Relaxed structures from a DFT study of the reaction CH3* + H* → CH4(g) (recombinative desorption) at two bonded surface atoms (Ga-CH3 and As-H) on otherwise clean GaAs(110), strained by +3.0% in its plane

They can include metastable forms and reference structures, such as a clean host or a free molecule. Learned potentials proposed many of the starting structures, and made any amorphous part.

A slab (As30CGa30H16), relaxed in r2SCAN+rVV10 with the first 24 atoms held:
77
Lattice="12.34 0 0 0 11.6343 0 0 0 25" pbc="T T F"
H 0 0.541 6.032
H 4.113 0.541 6.032
H 8.227 0.541 6.032
H 2.057 3.846 6
H 6.17 3.846 6
H 10.283 3.846 6
H 0 6.358 6.032
H 4.113 6.358 6.032
H 8.227 6.358 6.032
H 2.057 9.663 6
H 6.17 9.663 6
H 10.283 9.663 6
As 0 1.454 7.26
As 4.113 1.454 7.26
As 8.227 1.454 7.26
Ga 2.057 2.909 7.26
Ga 6.17 2.909 7.26
Ga 10.283 2.909 7.26
As 0 7.271 7.26
As 4.113 7.271 7.26
As 8.227 7.271 7.26
Ga 2.057 8.726 7.26
Ga 6.17 8.726 7.26
Ga 10.283 8.726 7.26
As 2.058 4.314 9.246
Ga 4.124 5.731 9.196
Ga 8.221 5.73 9.194
Ga 12.336 5.73 9.192
As 10.281 10.128 9.248
Ga 4.114 11.544 9.186
Ga 12.339 11.547 9.196
Ga 8.226 11.553 9.198
As 6.171 4.301 9.257
As 10.281 4.309 9.251
As 2.056 10.123 9.253
As 6.171 10.124 9.253
As 4.119 1.397 11.156
As 8.226 1.388 11.18
As 12.335 1.386 11.181
Ga 2.051 2.813 11.178
Ga 6.185 2.827 11.219
Ga 10.277 2.822 11.199
As 4.118 7.19 11.191
As 8.231 7.197 11.18
As 12.331 7.2 11.175
Ga 2.056 8.618 11.188
Ga 6.176 8.629 11.195
Ga 10.28 8.64 11.19
As 2.054 4.356 13.137
Ga 4.117 11.515 13.109
As 6.187 4.27 13.197
As 10.272 4.32 13.183
Ga 4.173 5.731 13.218
Ga 8.196 5.738 13.199
Ga 12.319 5.752 13.197
As 2.049 10.14 13.16
As 6.19 10.155 13.169
As 10.268 10.16 13.157
Ga 8.227 11.626 13.233
Ga 12.331 11.562 13.199
Ga 1.892 2.488 14.642
Ga 2.057 8.221 14.644
Ga 10.282 8.245 14.642
Ga 10.253 2.407 14.691
Ga 6.174 8.235 14.654
As 4.14 1.515 14.961
Ga 6.38 2.858 15.226
As 8.246 1.227 15.337
As 12.305 1.222 15.326
As 4.115 7.068 15.301
As 8.231 7.068 15.29
As 12.335 7.065 15.292
H 3.926 0.62 16.162
C 6.154 3.846 16.911
H 5.253 4.46 16.881
H 7.015 4.499 17.065
H 6.088 3.147 17.746

A slab (As30Ga30H12), relaxed in r2SCAN+rVV10 with the first 24 atoms held:
72
Lattice="12.34 0 0 0 11.6343 0 0 0 25" pbc="T T F"
H 0 0.541 6.032
H 4.113 0.541 6.032
H 8.227 0.541 6.032
H 2.057 3.846 6
H 6.17 3.846 6
H 10.283 3.846 6
H 0 6.358 6.032
H 4.113 6.358 6.032
H 8.227 6.358 6.032
H 2.057 9.663 6
H 6.17 9.663 6
H 10.283 9.663 6
As 0 1.454 7.26
As 4.113 1.454 7.26
As 8.227 1.454 7.26
Ga 2.057 2.909 7.26
Ga 6.17 2.909 7.26
Ga 10.283 2.909 7.26
As 0 7.271 7.26
As 4.113 7.271 7.26
As 8.227 7.271 7.26
Ga 2.057 8.726 7.26
Ga 6.17 8.726 7.26
Ga 10.283 8.726 7.26
As 2.057 4.309 9.249
As 6.17 4.31 9.249
As 10.283 4.31 9.25
Ga 0 5.733 9.196
Ga 4.113 5.732 9.196
Ga 8.227 5.733 9.196
As 2.057 10.127 9.249
As 6.17 10.127 9.249
As 10.283 10.127 9.249
Ga 0 11.55 9.196
Ga 4.113 11.55 9.196
Ga 8.227 11.55 9.196
As 0 1.384 11.181
As 4.113 1.384 11.181
As 8.227 1.384 11.181
Ga 2.057 2.818 11.191
Ga 6.17 2.818 11.191
Ga 10.283 2.818 11.191
As 0 7.201 11.181
As 4.113 7.201 11.181
As 8.227 7.201 11.181
Ga 2.057 8.635 11.191
Ga 6.17 8.635 11.191
Ga 10.283 8.635 11.191
As 2.057 4.333 13.163
As 6.17 4.333 13.163
As 10.283 4.333 13.163
Ga 0 5.753 13.209
Ga 4.114 5.753 13.209
Ga 8.227 5.753 13.209
As 2.057 10.15 13.163
As 6.17 10.15 13.163
As 10.284 10.15 13.163
Ga 0 11.57 13.209
Ga 4.114 11.57 13.209
Ga 8.227 11.57 13.209
Ga 2.057 2.422 14.655
Ga 6.17 2.421 14.656
Ga 10.283 2.421 14.656
Ga 2.056 8.238 14.656
Ga 6.17 8.238 14.656
Ga 10.283 8.238 14.656
As 0 1.25 15.302
As 4.113 1.25 15.302
As 8.227 1.25 15.302
As 0 7.067 15.302
As 4.113 7.067 15.302
As 8.227 7.067 15.302
